Within PBEsol+D3, thiogallate-type CdAl2S4 (+2.4% biaxial strain in (110), no Poisson relaxation) (remark: doubtful) is found to have a hole effective mass (harmonic mean over directions) of 1.599 mₑ. Within GGA-PBEsol, PbGeSSe [Pmc21] (under biaxial strain of -0.5% in the (010) plane) (remark: doubtful) is found to have a hole effective mass (harmonic mean over directions) of 0.457 mₑ.